Crystal, Space group, System, Functional, Remark, Result
"(2×2)-O/Ru(0001) (0.25 ML, hcp hollow)", -, "O atom (bonded to H and C; donating 2 H bonds to O) of intact adsorbed acetylacetone (enol), at a coverage of 0.99/nm²", PBEsol ΔSCF on r2SCAN+rVV10 geometries, not checked against measurements, "core-level O 1s binding-energy shift (relative to O bonded to H and C in gaseous Hacac, after adding the adsorbate-free surface's work function) -0.34 eV"
amorphous In-Ga-Zn oxide (In:Ga:Zn = 10:1:1), -, "O atom (bonded to 4 In; 2.85 Å from the defect) at an O vacancy (charge 0; the missing O was bonded to 2 In and 1 Ga; nearest metals Ga at 1.8 Å, In at 2.1 Å, In at 2.6 Å, In at 3.1 Å and In at 3.2 Å)", r²SCAN, such values missed their lab check; a learned potential made the glass; it may ionize in a larger cell, C_Q(¹⁷O) 2.38 MHz; EFG tensor asymmetry 0.88
HfO2 on Al2O3 (both amorphous), -, O atom (bonded to 3 Hf at 2.06 to 2.12 Å; 1.5 Å from the defect's centre; 5.9 Å into the amorphous HfO2 from the interface) at interstitial H (charge +1; 4.7 Å into the amorphous HfO2 from the interface) in a stack, HSE06, one small model of the interface, ground-state intrinsic atomic orbital (IAO) charge on the oxygen atom -0.78 e
gas-phase ion-pair formation e⁻ + AlH2(tBu) → AlH(tBu)⁺ + H⁻ + e⁻, -, -, B2GP-PLYP-D3(BJ)//ωB97X-D3(BJ), not checked against measurements, thermochemical threshold at 0 K 9.31 eV
Cl⁻ + GeCl(NH3)⁺ ion-pair channel of gas-phase GeCl2(NH3) under electron impact, -, -, r2SCAN-D4//ωB97X-D3(BJ), not checked against measurements, thermochemical threshold at 0 K 6.96 eV
gaseous HfCpCl3⁺, -, "doublet, cation of: trichloro(cyclopentadienyl)hafnium", ωB97X-D3(BJ), -, least positive Hirshfeld spin population of any chlorine atom 0.01; most positive spin population of an individual chlorine atom from Hirshfeld analysis 0.09
gas-phase abstraction Ru(dmbd)(CO)3 + NH2 → Ru(CH3C(CH2)C(CH2)CH2)(CO)3 + NH3, -, "dmbd: 2,3-dimethylbutadiene", transition-state theory with Eckart tunneling on r2SCAN-D4//ωB97X-D3(BJ), not checked against measurements, log10(k_∞/cm³ molecule⁻¹ s⁻¹) at 100 °C -13.9; log10(k_∞/cm³ molecule⁻¹ s⁻¹) at 200 °C -13.8; log10(k_∞/cm³ molecule⁻¹ s⁻¹) at 300 °C -13.7; log10(k_∞/cm³ molecule⁻¹ s⁻¹) at 400 °C -13.6
amorphous Ga-Zn oxide (Ga:Zn = 2:1), -, "Zn atom (bonded to 4 O; 3.83 Å from the defect) at interstitial H (charge -1; as H on metal; nearest metals Zn at 1.6 Å, Zn at 1.7 Å, Zn at 2.4 Å, Zn at 2.8 Å and Ga at 3.5 Å)", r²SCAN, such values missed their lab check; a learned potential made the glass; usually not the lowest form at this charge; includes a lasting rearrangement of the glass, electric quadrupole interaction constant C_Q(⁶⁷Zn) 33.4 MHz; EFG tensor asymmetry 0.32
an adatom of Os on free-standing monolayer 2H-MoTe2, -, -, r2SCAN+rVV10, -, most stable charge state for E_F at midgap 0.00 e
monoclinic ZrO2, P21/c, "N on O's site next to a vacancy of O, charge 0, spin 1/2, on the O site with 4 Zr at a mean 2.21 Å and the O site with 3 Zr at a mean 2.09 Å, about C1 symmetry, nucleus: Zr with 5 O at 2.06 to 2.29 Å and 1 N at 2.09 Å, 3.48 Å from the atom with the most spin", DD-PBE0 on HSE06 geometries, "hardly checked against measurements for such a metal; the orbital term is left out, and may be large; the isotropic part lacks core polarization", anisotropic component (A∥ − A_iso)/2 of the ⁹¹Zr hyperfine tensor -8.93 MHz
(0001) Al0.25Ga0.75N capped with Al2O3, -, Ga atom (bonded to 2 N at 2.00 to 2.01 Å and 1 Al at 2.77 Å; 2.3 Å from the defect's centre; 0.5 Å into the Al0.25Ga0.75N from the interface at the Ga face (0001) of Al0.25Ga0.75N) at an N vacancy (charge +1; 1.5 Å into the Al0.25Ga0.75N from the interface at the Ga face (0001) of Al0.25Ga0.75N) in a stack, HSE06 ΔSCF, atoms' shifts narrowly missed their lab check; one small model of the interface; the glass has partly ordered; includes a wider rearrangement of the stack; atoms move off their sites, XPS binding-energy shift of Ga 2p from the same atom's defect-free value -0.26 eV
amorphous indium zinc oxide with an atomic In:Zn ratio of 1:2, -, "Zn atom (neighbours O at 1.85, 1.97 and 1.99 Å; nearest metal Zn at 2.85 Å; 2.02 Å from the defect) at an O vacancy (charge +1; the missing O was bonded to 2 In and 2 Zn; nearest metals In at 1.8 Å, Zn at 2.0 Å, In at 2.6 Å, Zn at 3.0 Å and Zn at 3.0 Å)", r²SCAN, not checked against measurements; a learned potential made the glass; the isotropic part lacks core polarization; this form is never the stable one in HSE06, isotropic value of the ⁶⁷Zn hyperfine A tensor 89.0 MHz; ⁶⁷Zn hyperfine tensor eigenvalue closest to zero 81.0 MHz; intermediate-magnitude principal value of the ⁶⁷Zn hyperfine tensor 82.0 MHz; ⁶⁷Zn hyperfine principal value (largest in magnitude) 103 MHz